First-principles data

* WInO4 (P-3m1), -1% biaxial strain in the (10-10) plane: HSE06 theoretical direct gap E$_g$,dir 5.074 eV, energy relative to the unstrained structure 0.903 meV per atom, mean in-plane stress σ$_∥$ (positive = tensile) -0.531 GPa
* PbZrO3 (R-3c), +1.5% shear strain between [1-100] and [0001]: HSE06+BSE R at 589 nm 20.22 %, refractive index at a wavelength of 589 nm 2.634; vs expt.: unstrained PbZrO3 (Pbam): refractive index = 2.2 (at 589 nm, greatest principal value)
* Ag$_2$ZnSiSSe$_3$ (#8): PBEsol (remark: doubtful) hole eff. mass (directional harmonic avg.) 0.696 m_e
* InGaAlSb3 (Cm), -1.5% uniaxial strain along [001]: WC (remark: doubtful: the result may owe much to the strain of another method's geometry) theoretical band gap E$_g$ 0.24 eV